C₅H₁₀N₂O₅ (space group No. 15) (at 1 GPa) was studied in rVV10, where its longest center-to-vertex distance in the N coordination polyhedron equals 1.027 Å and its volume change equals -4.742 %. Within hybrid DFT (HSE06), PdNiBaP₄ (space group No. 119) (-1.5% [100] uniaxial strain) is found to have a V/N of 19 Å^3/atom. Within hybrid DFT (HSE06), rock-salt GeTe (remark: doubtful) is found to have a computed Eg^dir of 0.463 eV. Within DFT-PBEsol, RbKIn2P2O (space group I4mm) is found to have a formation energy of -0.5 eV per atom. Al₄InNAs₄ (space group No. 44) (lattice fixed to that of GaAl₄NAs₄) was studied in DFT (r2SCAN), where its average nearest-neighbor distance equals 2.228 Å and its average distance from the In site to its 4 nearest neighbors equals 2.432 Å. Within DFT-PBEsol, GaAg₂CoSc₄ (space group No. 166) is found to have a single-crystal elastic constant C33 of 174.2 GPa, a single-crystal elastic constant C44 of 35.41 GPa, a Voigt-Reuss-Hill Poisson ratio ν_VRH of 0.336, a longitudinal wave speed cL in a polycrystal of 4.929 km/s, a vt (polycrystal) of 2.451 km/s and a θD^el of 313.2 K. Ta6W5Nb (space group Immm) (-0.5% biaxial strain in the (001) plane) was studied in DFT-PBEsol, where its V/N equals 17 Å^3/atom. InAuMg₂S₄ (space group No. 121) (+2% (001) biaxial strain) was studied in hybrid DFT (HSE06), where its computed bandgap equals 2.2 eV. Within HSE12, SnCuO₂ (space group No. 12) (-3% (010) biaxial strain) is found to have a total magnetic moment per atom of 0.0 μB per atom. BiTaLi₆O₈ (space group No. 42) (under uniaxial strain of -3% in the [010] direction, other dimensions fixed) was studied in r²SCAN+SOC (remark: doubtful), where its hole effective mass (harmonic mean over directions) equals 2.608 mₑ. Ir₃FeTa₄ (space group No. 139) (lattice fixed to that of Hf₄FeIr₃) was studied in r²SCAN-L, where its DOS near EF (about ±0.2 eV) equals 0.920 states/eV per atom, its spin polarization near EF equals 2.47 % and its largest local spin magnetic moment μ_spin equals 2.042 μB. Within PET-OMAD-S (machine-learned potential), ZrK₂Br₅Cl (space group No. 107) is found to have a V/N of 32 Å^3/atom. Within optB88-vdW, LaZnSn2 (space group P21/m) (on the lattice of LaZnGe2) is found to have a DOS near EF (about ±0.2 eV) of 0.391 states/eV per atom. Co₂YP₂ (space group No. 139) was studied in hybrid DFT (HSE06), where its DOS near EF (about ±0.2 eV) equals 0.218 states/eV per atom, its spin polarization near EF equals 11.18 % and its largest local spin magnetic moment μ_spin equals 1.008 μB. Within PET-OMAD-S (machine-learned potential), Sn5C2Ge3 (space group R3m) is found to have a single-crystal elastic constant C44 of 23.42 GPa, a Voigt-Reuss-Hill Poisson ratio ν_VRH of 0.314, a Vickers hardness predicted by an empirical model of 4.323 GPa, a longitudinal wave speed cL in a polycrystal of 4.185 km/s, a vt (polycrystal) of 2.178 km/s and a θD^el of 255.2 K. SnHf₂S₅Te (space group No. 156) (+1.5% (0001) biaxial strain) was studied in DFT (LDA), where its DOS near EF (about ±0.2 eV) equals 0.129 states/eV per atom. Cd₂Ag₃AsO₆ (space group No. 12) (shear strain of +2.4% between the [010] and [100] directions) was studied in CHGNet 0.3.0 (machine-learned potential), where its total energy per atom referenced to zero strain equals 0.659 meV/atom and its shear stress component equals 0.594 GPa. GeCoSi (space group No. 62) was studied in PET-OMat-S (machine-learned potential), where its V/N equals 14 Å^3/atom. Ba2Ag2Te2Se (space group C2/m) was studied in DFT-PBEsol, where its V/N equals 32 Å^3/atom. MgMn2NbO6 (space group P1) was studied in HSE12, where its V/N equals 11 Å^3/atom. Within hybrid DFT (HSE06), Al₃Cu₆NbTi₂ (space group No. 123) (-1% (001) biaxial strain) is found to have a total magnetic moment per atom of 0.2 μB per atom. WC-type ZrSe was studied in DFT (r2SCAN), where its DOS near EF (about ±0.2 eV) equals 0.091 states/eV per atom, its G_VRH equals 78.15 GPa, its Young's modulus (Voigt–Reuss–Hill average) equals 194.3 GPa, its single-crystal elastic constant C11 equals 187.3 GPa, its single-crystal elastic constant C12 equals 79.15 GPa and its single-crystal elastic constant C13 equals 91.30 GPa. V2FeIr3 (space group Cmmm) was studied in DFT (r2SCAN) (remark: doubtful), where its V/N equals 14 Å^3/atom. Within DFT-PBEsol, BiAc₂Li₄Na₂Sb₃ (space group No. 8) is found to have a formation energy of -0.8 eV per atom. WCrSi4C6 (space group P3m1) (+1.6% biaxial strain in the (0001) plane) was studied in SevenNet-l3i5 (machine-learned potential), where its V/N equals 11 Å^3/atom. Within DFT (r2SCAN), WMoC₂ (space group No. 187) (lattice fixed to that of NbMoC₂) is found to have a computed bandgap of 0.0 eV. Measurements on unstrained WMoC2 (hexagonal, P-6m2) find a band gap of 0 eV (a metal, no gap). Cu₃Au₄Mn₂ (space group No. 12) was studied in DFT-PBEsol, where its V/N equals 14 Å^3/atom. HgPtF₆ (space group No. 148) (-1.6% [0001] uniaxial strain) was studied in hybrid DFT (HSE06), where its a-axis lattice constant equals 5.347 Å, its lattice parameter c equals 14.61 Å, its ρ equals 7.018 g/cc, its average nearest-neighbor distance equals 1.986 Å, its min. F–1NN distance equals 1.939 Å and its longest center-to-vertex distance in the F coordination polyhedron equals 1.939 Å. Experimentally, unstrained HgPtF6 (LiSbF6 type, R-3) has a = 5.132 Å and a density of 7.55 g/cm³ (powder). ZnRhMg₅ (space group No. 123) was studied in TM, where its DOS near EF (about ±0.2 eV) equals 0.425 states/eV per atom. Within PBEsol+DMFT, Mo2IrO6 (space group P-3m1) (at 5 GPa) (remark: not the ground state) is found to have a largest long-lived d-shell local moment in the paramagnetic state of 1.842 μB and an instantaneous d-shell moment (maximum over sites) of 2.178 μB. Within PET-OMat-S (machine-learned potential), Mg2PdAl (space group P63/mmc) is found to have a lowest optical-branch frequency at the BZ center (negative for an imaginary mode) of 84.38 1/cm. Co₂Cu₂Fe₃ (space group No. 12) (lattice fixed to that of Ru₃Cu₂Co₂) was studied in DFT-PBEsol, where its DOS near EF (about ±0.2 eV) equals 1.006 states/eV per atom, its spin polarization near EF equals -64.39 % and its largest local spin magnetic moment μ_spin equals 2.596 μB.